4H-SiC [P63mc], C on Si's site next to interstitial H, 4H polytype, charge -1, Cs symmetry, local vibrational mode: the 2nd highest of 3, a bend or wag of H across its bond to C; r²SCAN; share of the mode's kinetic energy (on the defect's H) 0.93; share of the mode's kinetic energy (on a C 1.63 Å from the defect's C, the higher in share of 2 such) 0.03; share of the mode's kinetic energy (on a C 1.63 Å from the defect's C, the lower in share of 2 such) 0.02; angle of the motion from the c axis (for the defect's H) 87 degrees
a-InGaZnO (In:Ga:Zn = 4:1:1), Zn atom (bonded to 5 O; to 4 O without the defect; 3.60 Å from the defect) at interstitial H (charge -1; as H on metal; nearest metals In at 1.7 Å, In at 2.1 Å, In at 3.1 Å, Ga at 3.2 Å and Ga at 3.4 Å); LAK on r2SCAN geometries (remark: such values missed their lab check; a learned potential made the glass; usually not the lowest form at this charge; the sign means little, as η is near 1); quadrupole coupling C_Q of ⁶⁷Zn 25.2 MHz
vacancy-compensated Gd-doped Pca2₁ Hf₀.₅Zr₀.₅O₂, Gd on 6.25% of cation sites and vacancies on 1.56% of O sites, Hf₁₅Zr₁₅Gd₂O₆₃ SQS (one configuration), (001) film strained biaxially by +3%, collective polarization reversal, anions crossing the cation planes, Pbcm-mediated; DFT-LDA (remark: the same calculation in r2SCAN+rVV10 missed its lab check; real films switch at far lower fields); intrinsic coercive field from the path's steepest slope (forward) 15.5 MV/cm; intrinsic coercive field from the path's steepest slope (backward) 14.5 MV/cm
ZnGaInO₄ [P2/m], complex formed by interstitial oxygen and a hafnium-for-indium substitution, Ga and Zn ordered in rows, charge 0, spin 1/2, on the In site with 6 O at a mean 2.19 Å, about Cs symmetry, nucleus: O with 1 Zn at 1.98 Å and 3 In at 2.09 to 2.21 Å, 2.51 Å from the atom with the most spin, mean of 2 alike; PBEsol on HSE06 geometries (remark: this charge is never the stable one); isotropic ¹⁷O hyperfine coupling a -15.0 MHz; axial ¹⁷O hyperfine coupling b (A∥ = a + 2b) -6.39 MHz; quadrupole coupling eQVzz/h of ¹⁷O 1.33 MHz; net spin on the atom (in its Voronoi cell) 0.039 electrons
isolated Ir adatom on Ni(111); transition-state theory on r2SCAN+rVV10 with RPBE's prefactor (remark: this method missed its lab check on barriers; only a scale, as the barrier is under 3 kT); rate per path of hopping in the easiest direction (25 °C) 1.8e+11 s⁻¹; rate per path of hopping in the easiest direction (100 °C) 2.9e+11 s⁻¹; rate per path of hopping in the easiest direction (250 °C) 5e+11 s⁻¹; rate per path of hopping in the easiest direction (400 °C) 6.7e+11 s⁻¹
Ge, nickel in an interstitial position, zero net charge; HSE (remark: rough, as an atom is too loosely held to be harmonic); stretching force constant between Ni and Ge (the 6 nearest Ge) 3.1 eV/Å²
gas-phase electron-impact dissociative ionization Ga(SH) + e⁻ → SH⁺ + Ga + 2e⁻; ωB97M-V//ωB97X-D3(BJ) (remark: not checked against measurements); thermochemical threshold energy at 0 K 13.92 eV
the reaction Ru(EtCp)(dmpd)(g) + 38 O3(g) → Ru(s) + 14 CO2(g) + 38 O2(g) + 10 H2O(g), dmpd: 2,4-dimethylpentadienyl; CCSD(T) with measured sublimation enthalpies; reaction enthalpy at 298 K -140.37 eV
AlH₂(acac) adsorbed on Al/Ir-terminated IrAl(110), acac: acetylacetonate; optB88-vdW//rev-vdW-DF2 (remark: the same calculation in rev-vdW-DF2 missed its lab check; a bond is so stretched that an adsorbate may be little more than its pieces); adsorption energy (negative if bound) -3.53 eV; formation energy (against Al(s), CH4(g), H2O(g) and H2(g)) 0.36 eV
reaction SbOCl₂(g) → SbCl₂(g) + O(g); B2GP-PLYP-D3(BJ)//ωB97X-D3(BJ) (remark: not checked against measurements); bond dissociation energy at 0 K 2.85 eV
Br + SiH₂(CH₃)₂ → HBr + SiH(CH₃)₂ (abstraction, gas phase); ωB97M-V//ωB97X-D3(BJ); reaction enthalpy at 298 K 37.3 kJ/mol; Gibbs energy of reaction at 100 °C and 1 bar 24.6 kJ/mol; Gibbs energy of reaction at 200 °C and 1 bar 21.1 kJ/mol; Gibbs energy of reaction at 300 °C and 1 bar 17.7 kJ/mol; Gibbs energy of reaction at 400 °C and 1 bar 14.4 kJ/mol
clean Mo(110) surface, band of the rock of CH2 bonded to C and S (mixed with the rock of CH3 bonded to C; one mode per cell) at the reacting site after the step EtSH → SEt* + H* (EtSH dissociates at a bond to H), supercell cross-section 1.1 nm²; r2SCAN+rVV10 (remark: not checked against measurements; the product may have lower forms); infrared intensity (per cell, field normal to the surface) 0.0 km/mol
two-atom system of uncharged Rh and Pd in free space, lowest electronic state found, classical scattering, repulsive part of the potential, vs. center-of-mass energy; scalar-relativistic LDA (remark: not checked against measurements); momentum-transfer cross section (at 100 eV) 4.69 Å²; momentum-transfer cross section (at 300 eV) 3.08 Å²; momentum-transfer cross section (at 1000 eV) 1.81 Å²; momentum-transfer cross section (at 3000 eV) 1.00 Å²
ordered Ga₀.₁₂₅Al₀.₈₇₅N [Cm], chlorine-for-nitrogen substitution, at the 4b lattice site of an ordered alloy, with 3 aluminum and 1 gallium neighbours averaging 1.90 Å from the site, atoms exchanged with the pure elemental phases; HSE (remark: a lower state may be missing; not checked against measurements); formation energy with Fermi level in mid gap 3.35 eV; most stable charge with Fermi level in mid gap 2 e; formation energy with Fermi level at valence band top (charge +2) -1.88 eV; formation energy with Fermi level at valence band top (charge 0) 7.00 eV
gas-phase reaction Hf(NEtMe)(OMe)3 → Hf(NEtMe)(OMe)2 + OMe; a collision-limit estimate on r2SCAN-D4//PBE0-D3(BJ) (remark: not checked against measurements); log10 of an upper bound on the high-pressure rate constant in s⁻¹ (200 °C) -31.9; log10 of an upper bound on the high-pressure rate constant in s⁻¹ (300 °C) -23.0; log10 of an upper bound on the high-pressure rate constant in s⁻¹ (400 °C) -16.8
elementary step CH₃CH(C)NC(CH₃)NCH(CH)CH₃* + * → CH₃CH(CH)NC(CH₃)N* + CH₃CHC* on Co(0001); rev-vdW-DF2 (remark: not checked against measurements); reaction energy (each species adsorbed separately) -0.54 eV
reaction Hf(N(CH3)2)2(NH)* → Hf(HN(CH3)2)(N(CH3)2)N* on Hf/N-terminated HfN(100); RPBE//rev-vdW-DF2 (remark: the program warned about an electronic state); activation barrier from the adsorbed reactant 1.35 eV
hydroxylated monoclinic HfO2(-111), with 2.3 terminal OH and 2.3 bridging OH per nm², band of the rock of CH2 bonded to C and S (mixed with the rock of CH3 bonded to C; one mode per cell) at the reacting site after the step OH* + EtSH → SEt* + H2O, 1.3 nm² cell; rev-vdW-DF2 (remark: not checked against measurements; the product may have lower forms); infrared intensity (per cell, field normal to the surface) 2.5 km/mol
cyclo[C(CH₂CH₃)CH₂CH₂CH₂CH](ads) on NiAl(110), Al/Ni-terminated; detailed balance with unit sticking on rev-vdW-DF2 (remark: this method missed its lab check on binding energies); log10 of the desorption rate constant in s⁻¹ (200 °C) 9.8; log10 of the desorption rate constant in s⁻¹ (300 °C) 11.0; log10 of the desorption rate constant in s⁻¹ (400 °C) 11.7
a-InGaZnO (In:Ga:Zn = 1:1:2), Zn atom (bonded to 4 O; 3.17 Å from the defect) at interstitial H (charge -1; as H on metal; nearest metals Ga at 1.6 Å, Zn at 1.9 Å, Zn at 2.3 Å, In at 3.0 Å and Zn at 3.2 Å); r²SCAN (remark: not checked against measurements; a learned potential made the glass; usually not the lowest form at this charge; includes a lasting rearrangement of the glass; without the cell's charged background, about 0.2 eV higher per unit of positive charge; with the core hole its sign may differ); initial-state Zn 1s binding-energy shift (relative to its element's mean in the defect-free film) 0.24 eV; initial-state Zn 1s binding-energy shift (relative to the same atom without the defect) 0.00 eV
the aqueous cleavage of the In-O bond of In(OH)2(H2O)-OZn(OH)(H2O)2 (a cluster model of an oxide of In, Ga, Zn or Sn, such as IGZO or ITO) by oxalic acid, 3 further explicit waters, etchant at 1 mol/L, a path on which the metal first binds the new group; r2SCAN-D4/SMD//B3LYP-D4 (remark: this method missed its lab check; includes the metal's uptake of water; the metal may hold too few waters; forms with a further bridge, which can be much lower, were left out); Gibbs energy of the reactant complex relative to the separated reactants (25 °C) -84.1 kJ/mol; Gibbs energy of the first transition state relative to the separated reactants (In-O forms, 25 °C) -65.0 kJ/mol; Gibbs energy of the first intermediate relative to the separated reactants (with the bond whole and a new group other than water on the metal, 25 °C) -93.5 kJ/mol; Gibbs energy of the second transition state relative to the separated reactants (In-O forms, 25 °C) -64.9 kJ/mol; Gibbs energy of the second intermediate relative to the separated reactants (with the bond whole and a new group other than water on the metal, 25 °C) -107.5 kJ/mol; Gibbs energy of the third transition state relative to the separated reactants (In-O breaks, 25 °C) -67.0 kJ/mol
Si, complex formed by chromium in an interstitial position and substitutional carbon, charge 0, spin 2, about Cs symmetry, nucleus: Si with 4 Si at 2.31 to 2.39 Å and 1 Cr at 2.57 Å, 2.57 Å from the atom with the most spin; HSE; net spin on the atom (in its Voronoi cell) 0.031 electrons; net s spin on the atom (in its PAW sphere) -0.003 electrons; net p spin on the atom (in its PAW sphere) 0.003 electrons; net d spin on the atom (in its PAW sphere) 0.004 electrons
NaCl-type HgTe, at the r2SCAN equilibrium geometry; LAK (remark: without dispersion, so weakly bound layers or chains may lie too far apart; the lattice has imaginary phonons at 295 K in one or more functionals); product ρλ of resistivity and mean free path (constant mean free path) 11.8 ×10⁻¹⁶ Ω m²
gas-phase reaction MoOCl4 + Si(OH)(CH3)(OSiH3)2 → MoO(OSi(CH3)(OSiH3)2)Cl3 + HCl, second reactant: a molecular model of a silanol beside a methyl; surface modeled: a low-k organosilicate; ωB97X-D3(BJ); Mo-Cl distance (reacting bond in the first reactant) 2.27 Å; Mo-Cl Mayer bond order (reacting bond in the first reactant) 1.09; Hirshfeld charge on the Mo in the first reactant 0.82 e; H-O distance (reacting bond in the second reactant) 0.96 Å; H-O Mayer bond order (reacting bond in the second reactant) 0.93